First-principles data

Ti$_3$CN$_2$ [P4/nmm], (100)-oriented surface, film 4.5 angstroms in thickness
functional: DFT-HSE06
remark: doubtful
work function: 3.4 eV

AuNiPt$_4$ [P4/mmm], (110)-oriented surface, film 7.8 angstroms in thickness
functional: HSEsol
work function: 5.4 eV

WNb$_2$TaC$_4$ [R3m], (11-20)-oriented surface, film 4.7 angstroms in thickness
functional: rev-vdW-DF2
work function: 4.6 eV

Al$_2$CuRu$_3$ [P-3m1], (11-20)-oriented surface, film 8.4 angstroms in thickness
functional: TM
work function: 4.8 eV